Calculated properties

In<sub>7</sub>ZnMg<sub>4</sub> (No. 164) was studied in r²SCAN, where its optical reflectivity R at 450 nm equals 86 %, its optical reflectivity R at 550 nm equals 85 %, its optical reflectivity R at 633 nm equals 84 % and its optical reflectivity R at 650 nm equals 84 %.